Computed values

(1 1 0) Ta8Ru surface (space group No. 139), 6.9 Å slab by PBEsol -> E_vac − E_F 4.92 eV
Au5CuBi4, (110) thin film, around 12 Å in thickness by N12 -> E_vac − E_F 3.95 eV
(0 1 0) TiBi2 surface (space group No. 70), 7.6 Å slab by r²SCAN -> E_vac − E_F 4.14 eV
(1 0 0) SrCuAsF surface (space group No. 129), 10.2 Å slab by PBEsol -> E_vac − E_F 3.59 eV
NiPS (space group P21/c), (010) surface, 5.5 Å film by r²SCAN -> E_vac − E_F 5.31 eV
(1 0 0) WSi2C3 surface (space group No. 44), 6.1 Å slab by EV93 -> E_vac − E_F 4.20 eV
(11-20) RuCoNi2 surface (space group No. 187), 3.8 Å slab by r²SCAN (remark: doubtful) -> E_vac − E_F 4.19 eV
Y2GeCl2, neutral vacancy on the yttrium sublattice in a sheet, periodic cell with 45 atoms by r²SCAN (remark: doubtful) -> E_vac − E_F 4.36 eV
(1 1 0) MnFeAl2 surface (space group No. 63), 12.2 Å slab by PBEsol -> E_vac − E_F 4.67 eV
La3B2N4, (100) film, about 7 Å thick, with Y for the outermost La by HISS (remark: doubtful: this k-mesh is coarse for a metal) -> E_vac − E_F 3.17 eV
(0 1 0) Ba3Ag2Sn2 surface (space group No. 12), 9.9 Å slab by HSE06 -> E_vac − E_F 2.59 eV
(1 0 1) B11 TiAg surface (space group No. 129), 10.8 Å slab by r2SCAN+SOC -> E_vac − E_F 4.10 eV
(0 0 1) Ti4Pd4Au3 surface (space group No. 139), 15.7 Å slab by PBEsol -> E_vac − E_F 4.97 eV
(1 0 0) NbPt6Ni2 surface (space group No. 12), 22.0 Å slab by PBEsol -> E_vac − E_F 5.18 eV
SrPtAs (space group P-6m2), (11-20) surface, 6.4 Å film by HSE06 -> E_vac − E_F 3.69 eV
TiNb (space group P4/nmm), (110) surface, 9.2 Å film by LDA -> E_vac − E_F 4.71 eV